interstitial oxygen close to the interface between Al2SiO5 and GaN(0001), 3.1 Å into the amorphous Al2SiO5 from interface 2, the N face, (000-1), of GaN against Al2SiO5, bonded to 1 Al + 1 O at charge +1, bonded to 1 Al + 1 Si at charge -2 by r2SCAN (remark: one site in one model; one charge is only metastable; the glass itself may hold the carrier; the same calculation in HSE06 missed its lab check) -> transition level above valence band of GaN (+1/0) -0.36 eV
Ga vacancy near the pseudomorphic Al0.25Ga0.75N/GaN(0001) interface, 6.2 Å into the GaN from interface 1, the Ga face, (0001), of GaN against Al0.25Ga0.75N, at a site bonded to 4 N by HSE06 (remark: one site in one model; this method missed its lab check) -> transition level above valence band of GaN (0/-1) 1.39 eV, transition level below conduction band of GaN (0/-1) 1.82 eV, transition level above valence band of Al0.25Ga0.75N (0/-1) 1.66 eV, transition level below conduction band of Al0.25Ga0.75N (0/-1) 2.05 eV, transition level above valence band of GaN (-1/-2) 1.82 eV, transition level below conduction band of GaN (-1/-2) 1.40 eV
a Ga vacancy near the interface of SiO2 on the polar faces of GaN, 0.6 Å into the GaN from interface 1, the Ga face, (0001), of GaN against SiO2, at a site bonded to 3 N + 1 O by r2SCAN (remark: one site in one model; a metastable level in HSE06; includes a wider rearrangement of the stack; the carrier is trapped on other atoms nearby; the same calculation in HSE06 missed its lab check) -> transition level above valence band of GaN (+2/+1) 0.16 eV
near-interface V_N in a pseudomorphic Al0.5Ga0.5N/GaN(0001) heterostructure, 6.1 Å into the GaN from interface 2, the N face, (000-1), of GaN against Al0.5Ga0.5N, at a site bonded to 4 Ga by HISS (remark: one site in one model; the same calculation in HSE06 missed its lab check) -> transition level above valence band of GaN (+3/+1) 0.89 eV, transition level above valence band of GaN (+1/0) 3.61 eV, transition level above valence band of GaN (0/-1) 3.66 eV
interstitial hydrogen close to the interface between HfO2 and GaN(0001), 1.1 Å into the amorphous HfO2 from interface 1, the Ga face, (0001), of GaN against HfO2, bonded to 1 O at charge +1, bonded to 1 Ga + 1 Hf at charge -1 by HISS (remark: one site in one model; its depth differs with its charge; the same calculation in HSE06 missed its lab check) -> transition level above valence band of GaN (+1/-1) 3.99 eV
an N dangling bond (backed by two Si) near the interface of Si3N4 on the polar faces of GaN, 4.6 Å into the amorphous Si3N4 from interface 2, the N face, (000-1), of GaN against Si3N4 by HSE06 (remark: one site in one model; the glass itself may hold the carrier; the defect moves or rebonds away from this site; this method missed its lab check) -> transition level above valence band of GaN (+1/0) 0.82 eV
V_GaH_3 complex near the Al2O3/GaN(0001) interface, 0.8 Å into the GaN from interface 1, the Ga face, (0001), of GaN against Al2O3 by r2SCAN (remark: one site in one model; one charge is only metastable; includes a wider rearrangement of the stack; the same calculation in HSE06 missed its lab check) -> transition level above valence band of GaN (+2/+1) -1.31 eV